TM gives Mg2STe [I-42d] a calculated band gap of 2.74 eV.
HSEsol gives Au2Cu3InSn6 [Cm, No. 8] a DOS within ~0.4 eV of EF of 0.299 states/eV per atom.